Simulation summary

reactant complex for gas-phase oxidative addition of CH3OH to Ru(CH2CHCH2)2 to give RuH(CH2CHCH2)2(CH3O), total electron spin 0 / ωB97X-D3(BJ) / d(O–H) for the bond broken by the reaction: 0.96 angstrom / Mayer bond order of the O–H bond broken in the reaction: 0.95 / r(Ru–O) for the bond made in the reaction: 2.21 angstrom / Mayer bond order of the Ru–O bond formed in the reaction: 0.22 / r(Ru–H) for the bond made in the reaction: 2.69 angstrom / Mayer bond order of the Ru–H bond formed in the reaction: 0.00